DFT results

According to DFT (r2SCAN), GaBSb2 [P-4m2] has a ΔH_f of 0.2 eV per atom.
According to DFT (r2SCAN), LiIn₃P₂Te₂ [No. 115] has a mean atomic volume of 29 Å³ per atom.
At the vdW-DF2 level, Rb₂Al₂PbSn [No. 99] shows a calculated electronic band gap of 0.0 eV.
At the PET-MAD-S 1.6 (machine-learned potential) level, K₂CdSiTe₄ [No. 121] shows a G_Hill of 11.37 GPa, a Hill-averaged Young's modulus of 28.61 GPa, an elastic stiffness coefficient c11 of 31.49 GPa, an elastic stiffness coefficient c12 of 13.55 GPa, an elastic stiffness coefficient c13 of 8.79 GPa and an elastic stiffness coefficient c33 of 55.41 GPa.
According to MACE-MPA-0 (machine-learned potential), TiCu₂Al₄ [No. 166] has a minimum optical phonon frequency ω_min at the Γ point (imaginary modes negative) of 109.1 cm⁻¹.
According to SevenNet-l3i5 (machine-learned potential), Ti₆CSe₂ [No. 12] (remark: without LO-TO splitting) has a highest-frequency Γ mode without LO–TO splitting of 588 cm⁻¹.
At the rVV10 level, C₄H₁₀Se [No. 4] (P = 4 GPa) shows a calculated lowest direct bandgap of 3.129 eV.
According to hybrid DFT (HSE06), BaSrCo4O8 [P-3] (+1.5% uniaxial strain along [0001]) has a largest local magnetic moment (spin contribution) of 2.914 μ_B.
At the DFT (PBEsol) level, BaBiLiSSe₂ [No. 63] shows a mean atomic volume of 26 Å³ per atom.
At the DFT (PBEsol) level, monoclinic Nb₆C₅ shows a calculated electronic band gap of 0.0 eV. Experiment gives Nb6C5 (phase not stated) a band gap of 0 eV (a metal, no gap).
At the hybrid DFT (HSE06) level, TiO [F-43m] (remark: doubtful: it includes the strain energy of another functional's geometry) shows an energy difference ΔE with respect to the P-62m phase of 523.9 meV/atom.
According to revTPSS, Mo₂VSe₂Te₄ [No. 156] (under biaxial strain of +1% in the (0001) plane) has a magnetic moment per atom of 0.1 Bohr magnetons per atom.
According to CHGNet 0.3.0 (machine-learned potential), TiNiAl₆ [No. 5] (uniaxial strain ε = -2.4% along [100]) has a uniaxial stress (tension positive) of -0.917 GPa.
According to DFT (PBEsol), Li₂NiIn [No. 216] (lattice fixed to that of Li₂PtIn) (remark: doubtful: differences from other cells or methods may come from unequal k-meshes, smearings or other settings) has a G_Hill of 25.63 GPa, a Hill-averaged Young's modulus of 64.37 GPa, an elastic stiffness coefficient c11 of 60.68 GPa, an elastic stiffness coefficient c12 of 35.59 GPa and an elastic stiffness coefficient c44 of 41.19 GPa.
At the HSE06+D3 level, C₃HBrTe₃ [No. 14] (P = 4 GPa) shows a unit-cell parameter a of 3.971 Å, a b lattice parameter of 11.07 Å, a lattice constant c of 14.43 Å, a mass per unit volume of 5.244 g cm⁻³ and an average nearest-neighbor distance of 1.689 Å.
According to WC, ε-manganese metal (under a pressure of 10 GPa, initially hexagonal close-packed) has an electronic density of states near the Fermi level (within about 0.2 eV) of 1.265 states/eV per atom and an enthalpy difference with respect to the P63/mmc structure of -14.16 meV/atom.